{"formula": "Pca21 ZrO2 with N replacing 1.56% of the anions and Cl replacing 1.56% of the anions", "case": "Zr32O62NCl cell at zero stress, most favorable ferroelectric switching path found without constraints in 32 formula units", "xc": "r2SCAN+rVV10", "remark": "not checked against measurements", "switching barrier [meV per formula unit]": 42.6}